First-principles data

With DFT-r2SCAN, we obtain for B4N2AsP (P1) (remark: doubtful: it includes the strain energy of another functional's geometry) a ΔE_mix vs. Cm B2NP and Cm B2NAs of 6.440 meV/atom.